Within CCSD(T) on pairs of molecules (with Hartree-Fock, MP2 and D4 for the rest), SiHF3 (space group R3m) is found to have a lattice energy by CCSD(T) of 28.7 kJ/mol.
Within CCSD(T) on pairs of molecules (with Hartree-Fock, MP2 and D4 for the rest), B2H6 (diborane) (space group P21/c) is found to have a lattice energy by CCSD(T) of 22.9 kJ/mol.